At the DFT-r2SCAN level, a (0001) slab of C14 Laves phase Fe$_{2}$Ti (Ti-terminated, with 3 Fe beneath) shows a workfunction of 3.07 eV.
According to DFT-r2SCAN, a disordered solid solution of Gd$_{2}$Ti$_{0.5}$Ru$_{1.5}$O$_{7}$ [Fd$\bar{3}$m, #227] has a mixing enthalpy ΔH$_{mix}$ of 8.6 meV atom⁻¹, an interaction parameter Ω of 0.251 eV per shared site, a density of 7.49 g cm⁻³ and a volume in excess of the Vegard's law prediction of 0.1 %.